| compound | symmetry | theory | result |
|---|---|---|---|
| Bi$_{2}$CuPd$_{5}$ | No. 51 | r2SCAN | ratio of the second-greatest to the greatest of the three principal plasma energies 0.86; share of sunlight that a flat surface absorbs 38 %; transmittance of daylight through a film 200 nm thick 0.00 %; plasmonic quality −ε1/ε2 at 555 nm 0.22; reflectance at 555 nm 57 %; contrast of the reflectance between polarisations at 555 nm 5 points |
| AlGaSb$_{2}$ | No. 122 | r2SCAN+rVV10 | bulk modulus 57 GPa |
| ZnNiO2 | R-3m | r2SCAN+U | shear modulus 85 GPa; Young's modulus 225 GPa |
| Li4Ca3 | I4/mmm | phonons alone in r2SCAN, at 300 K | mean free path of electrons at 300 K in r2SCAN, with any correction for spin-orbit coupling 17.3 nm; phonon-limited resistivity at 300 K in r2SCAN, with any correction for spin-orbit coupling 8.16 μΩ cm |
| Ta$_{2}$AgTe$_{4}$ | No. 6 | r2SCAN+rVV10 | energy of formation -0.34 eV/atom |
| ThNF | R-3m | G0W0 from r2SCAN (with r2SCAN's spin-orbit coupling added) | theoretical least direct gap by G0W0 with spin-orbit coupling 3.80 eV; theoretical excess of the least direct gap over the band gap by G0W0 with spin-orbit coupling 0.00 eV |
| VCrO$_{4}$ | No. 12 | r2SCAN+U | energy of formation -2.33 eV/atom |
| AuSbS | Pca21 | AMSET without the carriers' screening of phonons (r2SCAN's bands fitted to HSE06's, with spin-orbit coupling) | mobility of electrons at 600 K by AMSET 136 cm²/(V s); peak power factor with electrons at 600 K by AMSET 25.0 μW/(cm K²); Seebeck coefficient with 10¹⁹ electrons per cm³ at 600 K by AMSET -319 μV/K; peak figure of merit with electrons at 600 K for an assumed lattice 0.98; mobility of electrons at 600 K by AMSET along the second-best axis 112 cm²/(V s); rate at which polar phonons scatter electrons in the pure crystal at 600 K 30.3 per ps |